adsorbed CH3OH on chd-precovered (1.9 nm⁻²) Ru(0001), 1.59 nm² cell, chd: 1,3-cyclohexadiene
functional: rev-vdW-DF2
remark: this method missed its lab check on clean surfaces; the clean surface's cell may differ in width
ΔΔE_ads vs. clean surface (positive = weaker binding): 0.09 eV

HCOOH_ad on the molybdenum (110) facet already bearing Cp ligands at a surface density of 2.3 nm⁻², periodic surface cell of 1.75 square nanometres
functional: r2SCAN+rVV10//rev-vdW-DF2
remark: the same calculation in rev-vdW-DF2 missed its lab check on clean surfaces; the clean surface's cell may differ in width
ΔΔE_ads vs. clean surface (positive = weaker binding): 0.02 eV

NH2NH on (211)-oriented rhodium with a preadsorbed MeCp density of 1.7 × 10¹⁴ cm⁻², periodic surface cell of 1.78 square nanometres
functional: rev-vdW-DF2
remark: this method missed its lab check on clean surfaces; the layer has a lower arrangement that the search missed; the clean surface was searched harder than the layer; the clean surface's cell may differ in width
ΔΔE_ads vs. clean surface (positive = weaker binding): 0.24 eV